| crystal | symmetry | method | net spin moment [μB/atom] |
|---|---|---|---|
| CaMg₂MnS₄ | No. 139 | DFT-r2SCAN | 0.0 |
| Ti₄VCo₃ | No. 47 | DFT-r2SCAN | 0.0 |
| Ca₆Sn₂P | No. 189 | DFT-r2SCAN | 0.1 |
| YCoIn₄ | No. 51 | DFT-r2SCAN | 0.0 |
| NbMo2Te2Se4 | P3m1 | r²SCAN+rVV10 | 0.1 |
| Zr₃CoSn₂ | No. 62 | DFT-r2SCAN | 0.0 |
| MnP₂O₇ | No. 4 | r²SCAN+U | 0.0 |
| LaMnC | No. 2 | DFT-r2SCAN | 0.0 |
| Rb₄MnBr₇ | No. 12 | r²SCAN+U+rVV10 | 0.0 |
| Mn₅(HAsO₄)₂(AsO₄)₂·10H₂O | No. 2 | r²SCAN+U | 0.1 |
| Ba₆Sb₂AsTe | No. 14 | r²SCAN+rVV10 | 0.1 |
| V5CrRu2 | I4/mmm | DFT-r2SCAN | 0.1 |
| RhRuO₄ | No. 65 | DFT-r2SCAN | 0.0 |
| NaBa₄Am₃O₁₂ | No. 229 | DFT-r2SCAN | 0.0 |
| Ti2Ag3 | P4/nmm | DFT-r2SCAN | 0.0 |
| C12H12CuN2O6S | C2/c | r²SCAN+rVV10 | 0.0 |